Computed values

Task: estimate the RPBE//rev-vdW-DF2 result for dissociation of adsorbed CH₃NH₂ into CH₂NH₂* and H* on Al-terminated RuAl(100) (remark: the program warned about an electronic state).
Answer: reaction barrier measured from the adsorbed reactant 1.62 eV